Calculated properties

| Crystal | Symmetry | Theory | Result |
|---|---|---|---|
| hexagonal BaGaGe | P-6m2, no. 187 | r2SCAN meta-GGA | closest Ga–Ge contact distance 2.50 Å; closest Ba–Ga contact distance 3.58 Å |
| CoIrSb2 | P-3m1 | r2SCAN meta-GGA | closest Co–Sb contact distance 2.61 Å; closest Co–Ir contact distance 2.67 Å |
| hexagonal Zr₃Ti₂Ni₃ | P6₃/mcm, no. 193 | r2SCAN meta-GGA | dNN(Ti–Ti) 2.47 Å; closest Zr–Ni contact distance 2.61 Å |
| triclinic C₁₁H₁₅LaO₁₀ | P-1, no. 2 | r²SCAN+rVV10 | closest H–O contact distance 0.98 Å; closest H–C contact distance 1.08 Å; closest C–O contact distance 1.26 Å; dNN(C–C) 1.39 Å; closest La–O contact distance 2.48 Å |
| tetragonal CsLiHgTe₂ | I-4m2, no. 119 | r²SCAN+rVV10 | closest Hg–Te contact distance 2.87 Å; closest Li–Te contact distance 2.87 Å; closest Cs–Te contact distance 3.93 Å |
| rhombohedral CsAg₂GaF₆ | R-3, no. 148 | r2SCAN meta-GGA | closest Ga–F contact distance 1.90 Å; closest Ag–F contact distance 2.34 Å; closest Cs–F contact distance 2.97 Å |
| orthorhombic Sc₂HfSe₄ | Cmmm, no. 65 | r2SCAN meta-GGA | closest Sc–Se contact distance 2.68 Å; closest Hf–Se contact distance 2.70 Å |
| hexagonal Zr₅Sn₃Si | P6₃/mcm, no. 193 | r2SCAN meta-GGA | closest Zr–Si contact distance 2.67 Å; dNN(Zr–Zr) 2.94 Å; closest Zr–Sn contact distance 3.01 Å |
| monoclinic MnFeF₄ | P2₁/c, no. 14 | r²SCAN+U | closest Fe–F contact distance 2.01 Å; closest Mn–F contact distance 2.09 Å |
| orthorhombic Mg₅Pd | Cmmm, no. 65 | r2SCAN meta-GGA | dNN(Mg–Mg) 2.86 Å; closest Mg–Pd contact distance 2.86 Å |
| monoclinic Na₃PaPu₂Se₆ | C2/m, no. 12 | r²SCAN+rVV10 | closest Pa–Se contact distance 2.88 Å; closest Pu–Se contact distance 2.95 Å; closest Na–Se contact distance 3.00 Å |
| neptunocene (C₁₆H₁₆Np) | - | r²SCAN+rVV10 | closest C–H contact distance 1.08 Å; closest Np–C contact distance 2.63 Å |
| orthorhombic DyCr₆Ge₆ | Amm2, no. 38 | r2SCAN meta-GGA | dNN(Ge–Ge) 2.53 Å; dNN(Cr–Cr) 2.56 Å; closest Cr–Ge contact distance 2.57 Å; closest Dy–Ge contact distance 2.88 Å |
| monoclinic Ag₃CrI₂F₆ | C2/m, no. 12 | r²SCAN+U | closest Cr–F contact distance 1.86 Å; closest Ag–F contact distance 2.36 Å; closest Ag–I contact distance 2.69 Å |
| orthorhombic AcMgPtZn₂ | Imm2, no. 44 | r2SCAN meta-GGA | closest Pt–Zn contact distance 2.64 Å; dNN(Zn–Zn) 2.68 Å; closest Mg–Pt contact distance 2.69 Å; closest Ac–Pt contact distance 3.22 Å |
| monoclinic La₃Pd₂In₃ | C2/m, no. 12 | r2SCAN meta-GGA | closest Pd–In contact distance 2.76 Å; closest La–Pd contact distance 2.85 Å; closest La–In contact distance 3.33 Å; dNN(In–In) 3.50 Å |
| orthorhombic Ti₆TaZn₅ | Immm, no. 71 | r2SCAN meta-GGA | closest Ti–Zn contact distance 2.68 Å; closest Ti–Ta contact distance 2.74 Å |
| cubic Cs₂KDyCl₆ | Fm-3m, no. 225 | r²SCAN+rVV10 | closest Dy–Cl contact distance 2.61 Å; closest K–Cl contact distance 2.92 Å; closest Cs–Cl contact distance 3.92 Å |
| Ba2ZnIn3Ga4 | P-4m2 | r2SCAN meta-GGA | closest In–Ga contact distance 2.74 Å; closest Zn–Ga contact distance 2.76 Å; closest Ba–In contact distance 3.60 Å |
| hexagonal HfTi₅Al₃ | P6₃/mcm, no. 193 | r2SCAN meta-GGA | closest Ti–Al contact distance 2.61 Å; dNN(Hf–Hf) 2.82 Å; dNN(Ti–Ti) 2.82 Å |
| triclinic NaCmBr₄ | P-1, no. 2 | r²SCAN+rVV10 | nearest-neighbour distance d(Cm–Br) 2.80 Å; closest Na–Br contact distance 2.90 Å |
| monoclinic TlTaOI₄ | C2, no. 5 | r²SCAN+rVV10 | closest Ta–O contact distance 1.86 Å; closest Ta–I contact distance 2.77 Å; closest Tl–I contact distance 3.49 Å |
| rhombohedral Ni₂AuIn₄ | R-3m, no. 166 | r2SCAN meta-GGA | closest Ni–Au contact distance 2.63 Å; closest Ni–In contact distance 2.63 Å |
| K3NaIr2O9 | P63/mmc | r2SCAN meta-GGA | closest Ir–O contact distance 1.81 Å; closest Na–O contact distance 2.27 Å; closest K–O contact distance 2.94 Å |
| hexagonal BaAgBi | P-6m2, no. 187 | r²SCAN+rVV10 | closest Ag–Bi contact distance 2.83 Å; closest Ba–Ag contact distance 3.70 Å |
| monoclinic La₅Ge₅Si₂ | C2/m, no. 12 | r2SCAN meta-GGA | closest Ge–Si contact distance 2.43 Å; dNN(Ge–Ge) 2.79 Å; closest La–Ge contact distance 3.10 Å; closest La–Si contact distance 3.12 Å |
| tetragonal In₁₂Sn₃Sb | P4/mmm, no. 123 | r2SCAN meta-GGA | dNN(In–In) 3.14 Å; closest In–Sb contact distance 3.14 Å; closest In–Sn contact distance 3.14 Å |
| Ta4Nb2C3P3 | C2/c | r2SCAN meta-GGA | closest Ta–C contact distance 2.21 Å; closest Nb–C contact distance 2.24 Å; closest Ta–P contact distance 2.56 Å |
| cubic YbZn₁₃ | Fm-3c, no. 226 | r2SCAN meta-GGA | dNN(Zn–Zn) 2.50 Å; closest Yb–Zn contact distance 3.48 Å |
| monoclinic YbMn₄Cm₃O₁₂ | Pm, no. 6 | r²SCAN+U | closest Mn–O contact distance 1.92 Å; closest Yb–O contact distance 2.26 Å; nearest-neighbour distance d(Cm–O) 2.33 Å |
| orthorhombic RhAuSn₄ | Pbam, no. 55 | r2SCAN meta-GGA | closest Rh–Sn contact distance 2.69 Å; closest Au–Sn contact distance 2.73 Å |
| monoclinic BaYb₂Si₃O₁₀ | P2₁/m, no. 11 | r2SCAN meta-GGA | closest Si–O contact distance 1.60 Å; closest Yb–O contact distance 2.16 Å; closest Ba–O contact distance 2.70 Å |